Computed values

Q: What does PBEsol give for Ba₂GaNbO₆ [I4/mmm, tetragonal] (on the lattice of Sr2GaNbO6)?
A: The lowest Γ-point phonon frequency excluding acoustic modes (imaginary reported as negative) is 138.8 1/cm.

Task: estimate the PET-OMAD-S+D3(BJ) (machine-learned potential) result for BiSbSTe2 [Cm] (+2% uniaxial strain along [010], other dimensions held).
Answer: lowest Γ-point phonon frequency excluding acoustic modes (imaginary reported as negative) 35.98 1/cm